Computed values

PBE0-D3(BJ)/SMD//B3LYP-D4 run on cleavage of the B–N bond by aqueous HF₂⁻ in the B(OH)₂-NHSiH₃ cluster model of SiBN, with 3 extra explicit water molecules and 1 M etchant, via an associative route (remark: this method missed its lab check) finished: ΔG‡ at 25 °C (maximum rise in G from the reactants or any prior minimum) = 71.9 kJ mol⁻¹, decadic logarithm of the Eyring–Polanyi rate per bond in s⁻¹ at 25 °C with etchant at 1 mol dm⁻³ = 0.2
PBEsol run on perovskite SrTiO₃ with 1 Ti replaced by Mg and 2 Sr by La in a supercell of 8 formula units, lowest-energy configuration found, zero stress, space group P1, pseudocubic axes a ≤ b ≤ c, single-domain response at 0 K and constant strain (remark: the same calculation in r2SCAN+rVV10 missed its lab check; functionals disagree on how polar it is; seems to include a switch that may be irreversible; the cell is polar, so this may be a frozen ferroelectric's response; omits the quantum motion that keeps real SrTiO3 non-polar) finished: secant permittivity along b between ±1 MV/cm = 189, induced polarization ΔPb at 1 MV/cm (E ∥ b, polarity with the weaker response) = 9.30 μC/cm2, energy storage density at 1 MV/cm along b, in the stiffer direction = 4.07 J/cm³, field-induced polarization at 1 MV/cm along b in the softer sense = 24.06 μC/cm2, stored energy density ∫E dP from 0 to 1 MV/cm along b, on the softer side of the P–E curve = 8.80 J/cm³
r2SCAN+rVV10 run on unsupported 5-cation-layer HfO₂ (101) slab cleaved from the tetragonal P42/nmc phase, indexed to lattice parameters 3.6, 3.6 and 5.2 Å, clean slab with relaxed in-plane lattice vectors, areas of the bulk-truncated slab (remark: not checked against measurements; the film left that phase as it relaxed, and what it became depends on the search) finished: layer-resolved ECoN averaged over both slab faces, cation layer 1 from the surface = 6.4, layer-resolved ECoN averaged over both slab faces, cation layer 2 from the surface = 6.7, layer-resolved ECoN averaged over both slab faces, cation layer 3 from the surface = 6.7
LAK on r2SCAN geometries run on indium zinc oxide (amorphous, 1 In per 3 Zn), O atom (bonded to 3 Zn; to 4 Zn without the defect; 1.86 Å from the defect) at interstitial H (charge +1; as a hydroxyl; nearest metals Zn at 2.5 Å, Zn at 2.5 Å, Zn at 2.6 Å, Zn at 2.6 Å and Zn at 2.6 Å) (remark: such values missed their lab check; a learned potential made the glass; includes a lasting rearrangement of the glass; the sign means little, as η is near 1) finished: ¹⁷O quadrupolar coupling constant C_Q = 2.86 MHz
LC-ωPBE-D3(BJ)/SMD//B3LYP-D4 with no outer waters run on aqueous conversion of [Cu(CH3O3S)(H2O)3] (roughly tetrahedral, singlet, ligand bound by 1 sulfuryl O) to [Cu(CH3O3S)(H2O)] (linear, singlet, ligand bound by 1 sulfuryl O), balanced by liquid water; ligand, in any protonation state: methanesulfonate (remark: not checked against measurements) finished: standard Gibbs energy change (ΔG°, 25 °C) = -18.0 kJ mol⁻¹
DD-r2SCAN run on theta-Al₂O₃, pair made of the hydrogen interstitial and the hydrogen interstitial, energetically preferred configuration in each charge state (remark: the pair may not be bound; not checked against measurements) finished: minimum principal component of the elastic dipole tensor, charge state +2, Fermi level at the valence band maximum (positive for expansion) = -1.2 eV, intermediate principal double-force moment of the defect (elastic dipole, positive = expansive), charge +2, Fermi level at the top of the valence band = 8.4 eV, maximum eigenvalue of the elastic dipole tensor Pij for q = +2 and EF = E_VBM (positive = expansive) = 13.5 eV
ωB97M-V//ωB97X-D3(BJ) run on the gas-phase reaction Si(CH3)2(N(CH3)2)2 + cyclo[NHSiH2NHSiH2] → Si(CH3)2(N(CH3)2)(NHSiH2NHSiH2N(CH3)2), second reactant: a molecular model of a silazane ring of two Si; surface modeled: silicon nitride (remark: not checked against measurements; a structure keeps a stray imaginary mode) finished: enthalpic barrier at 298 K from infinitely separated reactants along the singlet reaction path = 40.2 kJ mol⁻¹
ωB97X-D3(BJ) run on gaseous Mo(C2H4)(CO)3, name: tricarbonyl(ethylene)molybdenum finished: Mo partial atomic charge (Hirshfeld) = 0.40 e, q_Hirshfeld(C2H4) = 0.00 e, lowest Hirshfeld charge on any carbonyl ligand = -0.17 e, highest net charge on an individual carbonyl ligand from Hirshfeld population analysis = -0.09 e
r2SCAN+rVV10 run on initially unpassivated aluminum (111) surface with nitrogen adsorbed to an areal density of 10.9 atoms/nm², 0.83 nm² slab cell (remark: a rebuilt layer, which a real surface needn't reach; from a provisional projection) finished: initial-state average ICOHP of the back bonds to Al left unbroken, for surface Al that gains 1 added N neighbors = -1.79 eV, mean ICOHP of the intact Al–Al back bonds after modification, for surface Al bonded to 1 added N = -1.59 eV
ωB97M-V//ωB97X-D3(BJ) run on gaseous Zr(NCO)3, name: tris(isocyanato)zirconium (remark: not checked against measurements; a ground state's spin is unsure) finished: adiabatic EA = 1.52 eV
r²SCAN run on LiSn [P2/m], structure optimized with r2SCAN, axes chosen so that c > a > b finished: ρλ (constant λ, from direction-averaged σ) = 13.6 ×10⁻¹⁶ Ω m²
rev-vdW-DF2 run on free-standing h-BN monolayer with an K adatom (remark: a further charge may be stable) finished: lowest-energy charge state for a mid-gap Fermi level = 1 e
LC-ωPBE-D3(BJ)/SMD//B3LYP-D4 with no outer waters run on [VOF₂(H₂O)₃]⁺ + H⁺ + e⁻ = [VF₂(OH)(H₂O)₃]⁺ (aqueous) (remark: the same calculation in ωB97M-V/SMD missed its lab check; the method's mean absolute error on like measurements is 0.44 V) finished: E° vs SHE = 1.11 V
r2SCAN+rVV10 run on a 7-layer stack of H-MoTe2 in AbA BcB CaC AbA BcB CaC AbA stacking, sites lettered from the bottom, anions in capitals finished: lattice constant set equal to that of the freestanding monolayer = 3.536 angstrom
r2SCAN+rVV10 run on monoclinic (P21/c) ZrO2 with Al on 6.25% of the cation sites and compensating vacancies on 1.56% of the O sites, clamped to the polar phase's (001) plane at -2% biaxial strain, in its own lowest orientation, one quasi-random Zr30Al2O63 cell (remark: not checked against measurements) finished: short lattice constant of the pseudocubic cell = 4.943 angstrom, median of the three pseudocubic lattice parameters = 5.151 angstrom, longest cell edge in the pseudocubic setting = 5.362 angstrom
harmonic transition-state theory on rev-vdW-DF2 run on the reaction CH3* + O* → CH2* + OH* on Mo(110) (remark: this method missed its lab check on barriers) finished: lg(kf/s⁻¹) at 200 °C, site-normalised, unit coverages = -0.5, lg(kf/s⁻¹) at 300 °C, site-normalised, unit coverages = 1.8, lg(kf/s⁻¹) at 400 °C, site-normalised, unit coverages = 3.5, lg(k_rev/s⁻¹) at 300 °C, site-normalised, unit coverages = 8.5
DD-r2SCAN run on bixbyite In₂O₃ [Ia3̄], oxygen vacancy defect, total magnetic moment 0 μB for q = +2 and 1 μB for q = +1 (remark: the host also self-traps holes; such barriers missed their lab check, and real ones can be far lower) finished: classical h⁺ capture barrier (CCD curve crossing, q_initial = +1) = 1.55 eV
rev-vdW-DF2//r2SCAN+rVV10 run on amorphous SiO2 with 4.1 OH per nm², MoOF4 adsorbed on a full inhibitor layer of (dimethylamino)trimethylsilane (bound by SiMe3(NMe2) + H* → SiC3H9* + C2H7N; 2.8 per nm²), less one molecule per cell,, 1.45 nm² cell (remark: not checked against measurements; one patch of a glass that a learned potential made; the slab has a lower form) finished: molecular ΔE_ads (negative for binding) = -0.63 eV
optB88-vdW//rev-vdW-DF2 run on SiI4 adsorbed on Si-terminated PtSi(011) (axes b < a < c) (remark: the same calculation in rev-vdW-DF2 missed its lab check; a pose with a barely broken bond is lower; some starts fell apart, so it may be short-lived) finished: adsorption energy E_ads (negative = bound) = -0.84 eV, formation energy taking HI(g), SiH₄(g) and H₂(g) as reference states = -3.58 eV
LAK on r2SCAN geometries run on a-InGaZnO (In:Ga:Zn = 2:1:1), Ga atom (bonded to 4 O; 2.75 Å from the defect) at an O vacancy (charge +2; the missing O was bonded to 1 In and 2 Ga; nearest metals In at 2.1 Å, Ga at 2.6 Å, Ga at 2.7 Å, Zn at 3.2 Å and In at 3.3 Å) (remark: such values missed their lab check; a learned potential made the glass) finished: ⁷¹Ga C_Q = -23.8 MHz
r2SCAN-D4//ωB97X-D3(BJ) run on reaction FeF₂(CO)₃(g) → FeF₂(CO)₂(g) + CO(g) (remark: not checked against measurements) finished: ΔE_diss(0 K) = 0.21 eV
r²SCAN run on cubic Dy₂O₃, molybdenum interstitial finished: Q_Bader(Mo), q = 0 = 0.52 e
PBEsol run on diffusion of the Si vacancy along the coincidence interface of Si-terminated CoSi2(111) with Si-terminated 3C-SiC(111), lattices matched 9:13 by surface cells, in-plane rotation 13.9°, SiC lattice strained to fit by 1.5% and 1.5% (remark: the same calculation in r2SCAN missed its lab check; an idealized interface) finished: Em along [1̄01] = 1.47 eV, Em along [12̄1] = 1.47 eV, excess migration barrier over bulk for the easiest direction = -0.26 eV, migration barrier in the easiest direction minus the bulk's, plus the segregation energy = -1.10 eV
RPBE//PBE0-D3(BJ) run on the gas-phase reaction AlH2(N(CH3)2) → AlH2(CH3NCH2) + H (remark: not checked against measurements) finished: enthalpy of reaction at 298 K = 345.5 kJ mol⁻¹